Simulation summary

* aqueous [Pb(OH)2(H2O)2], seesaw, singlet: B3LYP-D4/C-PCM with 12 explicit outer waters mean Pb–OH bond distance 2.291 Å, d_avg(Pb–OH₂) 2.683 Å, average number of HBs donated to the outer solvating waters 5.5, average number of H-bonds accepted from outer-shell waters 5.5